DFT (r2SCAN) predicts that a neutral aluminum-site vacancy (V$_{Al}$) in rhombohedral MnPd$_{4}$Al$_{3}$ (R$\bar{3}$m, no. 166) has a total magnetic moment change ΔM upon vacancy formation of -0.10 μB.
r2SCAN+rVV10 gives a neutral Se vacancy in BaYCuSe3 (Cmcm) a total magnetic moment change ΔM upon vacancy formation of 0.00 μB.
r2SCAN+rVV10 predicts that a neutral gallium-site vacancy (V$_{Ga}$) in orthorhombic La$_{3}$GaSe$_{2}$ (Fddd, no. 70) has a total magnetic moment change ΔM upon vacancy formation of 0.00 μB.
DFT (r2SCAN) predicts that a neutral indium-site vacancy (V$_{In}$) in orthorhombic SrPdIn$_{4}$ (Cmcm, no. 63) has a total magnetic moment change ΔM upon vacancy formation of 0.00 μB.
r2SCAN+rVV10 gives a neutral S vacancy in Bi5CuS8 (C2) a total magnetic moment change ΔM upon vacancy formation of 0.00 μB.
DFT (r2SCAN) gives a neutral nitrogen-site vacancy (V$_{N}$) in hexagonal GaTi$_{4}$N$_{3}$ (P6$_{3}$/mmc, no. 194) a total magnetic moment change ΔM upon vacancy formation of 0.00 μB.
DFT (r2SCAN) gives a neutral platinum-site vacancy (V$_{Pt}$) in monoclinic Ca$_{2}$Pt$_{2}$Pb (C2/c, no. 15) a total magnetic moment change ΔM upon vacancy formation of 0.00 μB.
DFT (r2SCAN) gives a neutral O vacancy in FeSc3O6 (R-3) a total magnetic moment change ΔM upon vacancy formation of 0.28 μB.